Formula & Space group & Case & Functional & Remark & Result \\
\hline
lithium ruthenate (Li$_{2}$RuO$_{3}$) & C2/m & - & MACE-MPA-0 (machine-learned potential) & doubtful: it relaxed to a cell whose proportions differ from the given one's by over 8% & configurational energy (Immm ordering taken as zero) -18.30 meV atom⁻¹ \\
W$_{3}$TaSe$_{8}$ & P$\bar{6}$m2 & - & r²SCAN+rVV10 & - & density of electronic states g(E) within roughly 0.4 eV on either side of the Fermi level 0.202 states/eV per atom \\
B19 AuTi martensite & - & -1.5% uniaxial strain parallel to [010] & EAM (force field) & - & ΔE vs. the undeformed cell 1.005 meV atom⁻¹; axial stress under uniaxial loading (tensile positive) -1.320 GPa \\
AlPt$_{3}$ & Pm$\bar{3}$m & +2% biaxial strain parallel to (111) & PET-MAD-S 1.6 (machine-learned potential) & - & atomic volume 15.1 Å3/atom \\